First-principles data

O-atom loss on electron ionization of gaseous TeO2F2 (products: TeOF2⁺ + O + 2 e⁻) by B2GP-PLYP-D3(BJ)//ωB97X-D3(BJ) (remark: not checked against measurements) => thermodynamic energy threshold E_thr at 0 K 12.93 eV